crystal, case, theory, remark, result
5-layer stack of MoS2 in AbA CaC BcB CaC AbA stacking, "stacking sequence read from the bottom up, capital letters denote anions", LDA, not checked against measurements; the LDA lacks long-range dispersion, binding energy per pair of adjacent layers 12.59 meV/Å²
3-layer stack of InSe in AbbA BccB CbbC stacking, "stacking sequence read from the bottom up, capital letters denote anions", r2SCAN+rVV10, not checked against measurements, binding energy per pair of adjacent layers 14.83 meV/Å²; electrostatic potential difference (vacuum above minus vacuum below) -1.4 mV; out-of-plane 2D polarisation (positive upwards) -0.012 pC/m
5-layer stack of WSe2 in AbA BcB CaC AbA BaB stacking, "stacking sequence read from the bottom up, capital letters denote anions", LDA, not checked against measurements; the LDA lacks long-range dispersion, binding energy per pair of adjacent layers 12.70 meV/Å²
bilayer of α-In2Se3-type Ga2Se3 (fourfold side down) on α-In2Se3-type Ga2Se3 (fourfold side up) sliding from AcBbA BaAcB to AcBbA CbBaC stacking, "stacking sequence read from the bottom up, capital letters denote anions", optB86b-vdW, not checked against measurements; sensitive to the choice of valence shells, interlayer binding energy (in AcBbA CbBaC stacking) 19.23 meV/Å²; peak interlayer shear stress (out of AcBbA CbBaC stacking) 340 MPa